Task: estimate the r²SCAN result for hexagonal Ba2Zn2SnSi (space group P-6m2).
Answer: interband ε2 (3 eV) 14 and interband ε2 (5 eV) 7.0

Q: What does r²SCAN give for cubic CrPd3H (space group Pm-3m)?
A: The interband ε2 (3 eV) is 16 and the interband ε2 (5 eV) is 8.7.

Task: estimate the r²SCAN result for cubic CaAu7 (space group Fm-3m).
Answer: interband ε2 (3 eV) 4.6 and interband ε2 (5 eV) 5.8

Q: What does r²SCAN give for tetragonal Ba2PdAg3In4 (space group P-4m2)?
A: The interband ε2 (0.5 eV) is 57, the interband ε2 (0.75 eV) is 48, the interband ε2 (1 eV) is 32, the interband ε2 (1.25 eV) is 31, the interband ε2 (1.5 eV) is 24 and the interband ε2 (2 eV) is 11.

Task: estimate the r²SCAN result for orthorhombic ZrNb2B4 (space group Immm).
Answer: interband ε2 (0.5 eV) 53, interband ε2 (0.75 eV) 43, interband ε2 (1 eV) 39, interband ε2 (1.25 eV) 32, interband ε2 (1.5 eV) 25 and interband ε2 (2 eV) 22

Q: What does r²SCAN give for ZrTiGe2Sb2 (space group P4mm)?
A: The interband ε2 (3 eV) is 22 and the interband ε2 (5 eV) is 13.

Q: What does r²SCAN give for tetragonal ScMgZrCu (space group P4mm)?
A: The interband ε2 (0.5 eV) is 71, the interband ε2 (0.75 eV) is 38, the interband ε2 (1 eV) is 41, the interband ε2 (1.25 eV) is 30, the interband ε2 (1.5 eV) is 29 and the interband ε2 (2 eV) is 18.

Task: estimate the r²SCAN result for BaRuAgP (space group P4/nmm).
Answer: interband ε2 (3 eV) 9.4 and interband ε2 (5 eV) 6.4

Task: estimate the r²SCAN result for monoclinic V2W6Al (space group C2/m).
Answer: interband ε2 (0.5 eV) 84, interband ε2 (0.75 eV) 50, interband ε2 (1 eV) 47, interband ε2 (1.25 eV) 49, interband ε2 (1.5 eV) 38 and interband ε2 (2 eV) 30

Task: estimate the r²SCAN result for cubic LiMg2Ag (space group Fm-3m).
Answer: interband ε2 (3 eV) 13 and interband ε2 (5 eV) 1.6

Task: estimate the r²SCAN result for tetragonal Sc2Ni5GaB2 (space group P4/mbm).
Answer: interband ε2 (3 eV) 13 and interband ε2 (5 eV) 9.9

Task: estimate the r²SCAN result for monoclinic AgSeS (space group P2/m).
Answer: interband ε2 (3 eV) 4.6 and interband ε2 (5 eV) 4.4